The reaction Al* + CH3CN(g) → Al(CH3CN)* at a top Al atom (originally bonded to 6 F) on α-AlF3(01-12) at its sixfold site (1.92 nm² cell) was studied in ωB97M-V//r2SCAN+rVV10 (remark: not checked against measurements; a state may be metastable), where its reaction energy of the ligand's uptake equals -1.59 eV. Within ωB97M-V//r2SCAN+rVV10, the reaction GaBr2* + F* + HBr(g) → GaBr3* + HF(g) at a top Ga atom (originally bonded to 5 F) on GaF<sub>3</sub>(01-12) (5-fold-coordinated site) (2.01 nm² supercell) (remark: not checked against measurements; a state may be metastable) is found to have a reaction energy of the ligand's uptake of 0.78 eV. Within r2SCAN+rVV10, the reaction AlCl3(PMe3)* + PMe3(g) → AlCl3(PMe3)2* at a top Al atom (originally bonded to 3 O) on bare amorphous Al2O3 (1.11 nm² cell) (remark: not checked against measurements; a state may be metastable; crowded by its periodic images; one patch of a glass that a learned potential made) is found to have a reaction energy of the ligand's uptake of -0.27 eV. Within HSE06-D3(BJ)//r2SCAN+rVV10, the reaction Zr(OCH3)2* + F* + Si(CH3)3(OCH3)(g) → Zr(OCH3)3* + SiF(CH3)3(g) at the added Zr atom (originally bonded to 6 F) on β-ZrF<sub>4</sub>(100) + 1 ZrF<sub>4</sub> unit (1.54 nm² supercell) (remark: not checked against measurements) is found to have a reaction energy of the ligand's uptake of -0.50 eV. Within rev-vdW-DF2//r2SCAN+rVV10, the reaction Zr(acac)3* + F* + Hacac(g) → Zr(acac)4* + HF(g) at a top Zr atom (originally bonded to 6 F; already out on the surface, 6.4 Å from its lattice site) on fluorinated monoclinic ZrO2(-111), with 18.0 F per nm² (in a rebuilt form of the surface, 1.33 nm² cell) (remark: not checked against measurements; a state may be metastable; crowded by its periodic images; the surface has many rebuilt forms, and lower ones may exist; the surface is metastable, as it has a lower form) is found to have a reaction energy of the ligand's uptake of 0.75 eV. Within rev-vdW-DF2//r2SCAN+rVV10, the reaction Ti* + F* + HI(g) → TiI* + HF(g) at a top Ti atom (originally bonded to 4 O and 2 F) on fluorinated anatase TiO<sub>2</sub>(101) (10.3 F nm⁻²) (1.16 nm² supercell) (remark: not checked against measurements) is found to have a reaction energy of the ligand's uptake of 0.17 eV.